{"compound": "ZnNa2SiSe4", "space_group": "I-4", "system": "(100) slab, 10.0 Å film", "method": "HSE06", "ionization potential [eV]": 6.4}
{"compound": "Y2NiGe", "space_group": "P21/m", "system": "(010) surface, 4.1 Å film", "method": "r2SCAN", "ionization potential [eV]": 3.0}
{"compound": "samarium orthoniobate", "space_group": "C2/c", "system": "(010) slab, 5.5 Å film", "method": "MVS", "ionization potential [eV]": 7.2}
{"compound": "Al4GaP2As3", "space_group": "Imm2", "system": "(100) slab, 4.0 Å film", "method": "PBEsol", "ionization potential [eV]": 5.6}
{"compound": "ZnHg3Se2Te2", "space_group": "R3m", "system": "(11-20) slab, 11.0 Å film", "method": "r2SCAN", "ionization potential [eV]": 5.3}
{"compound": "Ag2BeI4", "space_group": "I-42m", "system": "(101) slab, 16.7 Å film", "method": "LDA", "ionization potential [eV]": 6.3}
{"compound": "KZnP", "system": "(11-20) film, about 8 Å thick, with Rb for the outermost K", "method": "PBEsol", "ionization potential [eV]": 3.5}
{"compound": "ZnAcAsO", "space_group": "P4/nmm", "system": "(100) slab, 6.2 Å film", "method": "HSE06", "ionization potential [eV]": 3.8}
{"compound": "Pb4GeSe5", "space_group": "I4", "system": "(100) slab, 9.5 Å film", "method": "LDA", "ionization potential [eV]": 5.0}
{"compound": "Al3Ga2AsSb4", "space_group": "Cm", "system": "(010) slab, 4.3 Å film", "method": "rMS-RPBEl", "ionization potential [eV]": 5.1}
{"compound": "CsTlTe", "space_group": "P3m1", "system": "(11-20) surface, 12.4 Å film", "method": "LDA", "ionization potential [eV]": 3.9}
{"compound": "magnesium germanium nitride", "space_group": "P21/c", "system": "(010) slab, 9.8 Å film", "method": "LDA", "ionization potential [eV]": 5.7}
{"compound": "SrBaCl4", "space_group": "R-3m", "system": "(11-20) slab, 10.0 Å film", "method": "PBEsol", "ionization potential [eV]": 6.2}
{"compound": "BiCuO3", "space_group": "Pnma", "system": "(100) slab, 6.6 Å film", "method": "HISS", "ionization potential [eV]": 6.2}
{"compound": "Hg2Cd2STe3", "space_group": "R3m", "system": "(11-20) slab, 6.7 Å film", "method": "PBEsol", "ionization potential [eV]": 5.2}
{"compound": "In2B2PAs3", "space_group": "Cm", "system": "(010) slab, 7.5 Å film", "method": "r2SCAN", "ionization potential [eV]": 4.5}